DFT results

With DFT (PBE), we obtain for ordered In0.25Ga0.75N (Pm, #6) (uniaxial strain ε = -1% along [010]) an a of 5.392 angstrom, a unit-cell parameter b of 3.268 angstrom, a lattice parameter c of 5.772 angstrom, a crystal density of 6.205 g/cm^3, an average nearest-neighbor distance of 1.983 angstrom and a d_min(Ga–first shell) of 1.924 angstrom.